{"formula": "rhombohedral MnFe5Si4", "sg": "R-3m, No. 166", "xc": "r²SCAN", "ρ_calc [g/cm³]": 7.13, "energy above the convex hull of competing phases [meV per atom]": 38, "cohesive energy per atom [eV atom⁻¹]": 4.77, "total density of states (TDOS) at EF [per eV per atom]": 0.27}
{"formula": "monoclinic Ag4HgGe2S7", "sg": "Cc, No. 9", "measured": "density = 5.321 g/cm³ (monoclinic, X-ray density)", "xc": "r2SCAN+rVV10", "ρ_calc [g/cm³]": 5.36, "energy above the convex hull of competing phases [meV per atom]": 4, "cohesive energy per atom [eV atom⁻¹]": 3.36}